Calculated properties

[DFT (PBEsol)] Sc2FeAg [P4/mmm]: density of electronic states g(E) within roughly 0.4 eV on either side of the Fermi level = 0.597 states/eV per atom
[r²SCAN+rVV10] Ti2MnSe6 [C2/m]: density of electronic states g(E) within roughly 0.4 eV on either side of the Fermi level = 0.296 states/eV per atom, electron spin polarization in an energy window around E_F = 33.40 %, largest on-site spin moment = 3.307 μB
[HSE03] delafossite PtCoO2: density of electronic states g(E) within roughly 0.4 eV on either side of the Fermi level = 0.097 states/eV per atom
[HSE06 hybrid DFT] T′-La2CuO4 [I4/mmm], K_La defect, on 1 of 10 sublattice sites: density of electronic states g(E) within roughly 0.4 eV on either side of the Fermi level = 0.440 states/eV per atom
[HSEsol] Ti3Nb2Ge3 [P6_3/mcm], Nb_Ti⁰ defect, simulation box of 32 atoms: density of electronic states g(E) within roughly 0.4 eV on either side of the Fermi level = 0.527 states/eV per atom
[r²SCAN+SOC] Hf2Pd [Fd-3m]: density of electronic states g(E) within roughly 0.4 eV on either side of the Fermi level = 0.870 states/eV per atom
[r²SCAN+rVV10] Co3CuAl4 [P2/m]: density of electronic states g(E) within roughly 0.4 eV on either side of the Fermi level = 0.468 states/eV per atom
[DFT-LDA] La3NiAl5 [P31m], Sn_Al defect (9-fold site), on 1 of 15 sublattice sites: density of electronic states g(E) within roughly 0.4 eV on either side of the Fermi level = 0.636 states/eV per atom
[r2SCAN meta-GGA] TaVGa [Imma]: density of electronic states g(E) within roughly 0.4 eV on either side of the Fermi level = 0.696 states/eV per atom, Hill-averaged shear modulus G_H = 112.3 GPa, polycrystalline Young's modulus (Hill) = 282.3 GPa, polycrystalline Poisson's ratio ν (Hill average) = 0.257, polycrystalline longitudinal elastic wave velocity v_l = 5.569 km s⁻¹, v_t (polycrystal) = 3.186 km s⁻¹
[HISS] Pd6CuIn5 [C2/m]: density of electronic states g(E) within roughly 0.4 eV on either side of the Fermi level = 0.288 states/eV per atom
[HSE06 hybrid DFT] Ti7VC2N6 [P1], v_Ti⁰ defect (site 6 of 7), simulation box of 32 atoms: density of electronic states g(E) within roughly 0.4 eV on either side of the Fermi level = 0.286 states/eV per atom
[r2SCAN meta-GGA] Ni2In2Bi [P3m1]: density of electronic states g(E) within roughly 0.4 eV on either side of the Fermi level = 0.484 states/eV per atom
[SOGGA] ZrNbSe2Te2 [P2/m], V_Te⁰ defect, simulation box of 24 atoms: density of electronic states g(E) within roughly 0.4 eV on either side of the Fermi level = 0.545 states/eV per atom
[HSE06 hybrid DFT] La4As3Se [P2/c], V_As⁰ defect (site 2 of 3), simulation box of 32 atoms: density of electronic states g(E) within roughly 0.4 eV on either side of the Fermi level = 0.289 states/eV per atom
[mBEEF] Mo3SnS7Te [P3m1]: density of electronic states g(E) within roughly 0.4 eV on either side of the Fermi level = 0.085 states/eV per atom
[r²SCAN+rVV10] SrAuSbSe3 [P2_1/m]: density of electronic states g(E) within roughly 0.4 eV on either side of the Fermi level = 0.083 states/eV per atom
[v2-sregTM] WTi3Mo2C6 [C2/m], V_Ti⁰ defect (site 2 of 2), simulation box of 36 atoms: density of electronic states g(E) within roughly 0.4 eV on either side of the Fermi level = 0.315 states/eV per atom
[OFR2] PdNiGe [P4/nmm]: density of electronic states g(E) within roughly 0.4 eV on either side of the Fermi level = 0.225 states/eV per atom
[mBEEF] Zr3NbFe4P4 [Pm]: density of electronic states g(E) within roughly 0.4 eV on either side of the Fermi level = 0.591 states/eV per atom, excess enthalpy over a mechanical mixture of Pnma ZrFeP and Pnma NbFeP = 3.671 meV/atom
[DFT (PBEsol)] YCoIr4 [Cmmm]: density of electronic states g(E) within roughly 0.4 eV on either side of the Fermi level = 1.304 states/eV per atom
[HSE06 hybrid DFT] Mo2C [P-31m], Au_Mo defect, 16.7% Au substitution: density of electronic states g(E) within roughly 0.4 eV on either side of the Fermi level = 0.363 states/eV per atom
[HSE06 hybrid DFT] Ca3YNi8 [Cm], Y_Ca⁰ defect (next to 3 Ca, 12 Ni and 1 Y), simulation box of 36 atoms: density of electronic states g(E) within roughly 0.4 eV on either side of the Fermi level = 0.532 states/eV per atom
[HSEsol] SrCa2YPd [P4/mmm]: density of electronic states g(E) within roughly 0.4 eV on either side of the Fermi level = 0.731 states/eV per atom
[v2-sregTM] Y2BiO2 [I4/mmm], Se_O defect, on 1 of 10 sublattice sites: density of electronic states g(E) within roughly 0.4 eV on either side of the Fermi level = 0.126 states/eV per atom
[N12] BaZn2Al [R-3m]: density of electronic states g(E) within roughly 0.4 eV on either side of the Fermi level = 0.622 states/eV per atom
[DFT-LDA] Ni2B [I4/mcm]: density of electronic states g(E) within roughly 0.4 eV on either side of the Fermi level = 0.647 states/eV per atom
[DFT (PBEsol)] L12 Au3Cu, Cr_Au defect, 8.33% Cr substitution: density of electronic states g(E) within roughly 0.4 eV on either side of the Fermi level = 0.327 states/eV per atom, electron spin polarization in an energy window around E_F = 8.61 %, M_tot per cell = 4.185 μB, largest on-site spin moment = 3.542 μB
[r²SCAN+rVV10] Ba2Pd3AgIn4 [C222], Pb_In defect (site 2 of 3), on 1 of 12 sublattice sites: density of electronic states g(E) within roughly 0.4 eV on either side of the Fermi level = 0.534 states/eV per atom
[r2SCAN meta-GGA] CaCoNiSi2 [I-4m2], V_Ca⁰ defect, simulation box of 25 atoms: density of electronic states g(E) within roughly 0.4 eV on either side of the Fermi level = 0.608 states/eV per atom
[HSE06 hybrid DFT] Ta8W [I4/mmm], neutral Ta vacancy (14-fold site), 27-atom cell: density of electronic states g(E) within roughly 0.4 eV on either side of the Fermi level = 0.975 states/eV per atom
[r2SCAN meta-GGA] MgRh3B [Amm2], neutral Mg-on-Rh antisite (14-fold site), 30-atom cell: density of electronic states g(E) within roughly 0.4 eV on either side of the Fermi level = 0.580 states/eV per atom
[r2SCAN meta-GGA] WZn6 [Fm-3m], Cr_W defect, on 1 of 4 sublattice sites (remark: doubtful): density of electronic states g(E) within roughly 0.4 eV on either side of the Fermi level = 0.271 states/eV per atom, M_tot per cell = 2.103 μB